the reaction IrCp(CO)2* → Ir(cyclo[CCHCHCHCH])(CO)2* + H* on Ir(111) precovered with 5.6 NH per nm² (periodic surface cell of 1.61 square nanometres) was studied in RPBE//rev-vdW-DF2 (remark: the layer has a lower arrangement that the search missed; counts from the reactant's rearranged layer; the top may be too high, as its layer is in a higher form than the reactant's; the search may have missed a lower arrangement of the layer), where its saddle-point energy with respect to the gaseous reactant equals 1.24 eV. Within RPBE//rev-vdW-DF2, the reaction Ru(Me-amd)2(CO)2* → Ru(Me-amd)(CO)2* + Me-amd* on Ru(10-15) precovered with 5.9 CO per nm² (1.69 nm² cell, Me-amd: N,N'-dimethylacetamidinate) (remark: any barrier to entering the layer is left out) is found to have a saddle-point energy with respect to the gaseous reactant of 0.72 eV. MoO₂Cl₂(ads) → MoO₂Cl(ads) + Cl(ads) on Mo(321) at a Si precoverage of 5.4 nm⁻² (periodic surface cell of 1.11 square nanometres) was studied in RPBE//rev-vdW-DF2 (remark: the barrier may be too high, as the path starts above the reactants' lowest state), where its saddle-point energy with respect to the gaseous reactant equals -1.54 eV.